Calculated properties

## AgCd2AlTe4 (Pmm2), I substituting for Te (next to 1 Ag, 1 Al and 2 Cd), 1 in 16
r2SCAN results
N(E) within ~0.4 eV of EF: 0.085 states/eV per atom

## Mn2SiGe (P21)
PET-OMat-S (machine-learned potential) results
isotropic shear modulus μ (Hill approximation): 95.99 GPa
VRH-averaged elastic modulus E: 222.9 GPa

## wurtzite CdO (P63mc), (10-10) surface, 6.3 Å film
PBEsol results
IP: 5.9 eV

## HfSSe, two-dimensional structure
PW91 results
remark: doubtful
IP: 6.6 eV

## W2Mo2SeS7 (Cm), neutral S vacancy (site 4 of 7), 24-atom cell, from the pure elements
LDA results
remark: doubtful: it includes the strain energy of another functional's geometry
defect formation energy: 3.6 eV

## As3SbSe3Te3, sheet
r2SCAN results
remark: doubtful
E_vac − E_CBM: 4.8 eV

## SnGeSi4O12 (C2)
optB88-vdW results
electron band mass: 0.62 m0

## Y3LuN4 (Pm-3m)
PBE results
bulk modulus K: 164 GPa

## InAlO3 (Cm)
PBEsol results
lattice constant a: 12.06 Å
lattice constant b: 3.141 Å
c-axis length: 5.920 Å
∠(a, c) of the conventional cell: 96.31 deg

## (10-11) ilmenite-type lithium niobate surface (R-3), 4.3 Å film
PBE results
surface energy per unit area: 0.7 J m⁻²

## CuFeSe2 (copper iron selenide) (P3m1), (11-20) facet, 5.9 Å film
PBEsol results
N(E) within ~0.2 eV of EF: 0.499 states/eV per atom
spin polarization P close to the Fermi level: 73.95 %
maximum spin magnetic moment on a single atom: 2.549 Bohr magnetons

## (0001) hexagonal germanium dioxide surface, 9.6 Å film
HSE06@PBE results
E_vac − E_CBM: 4.5 eV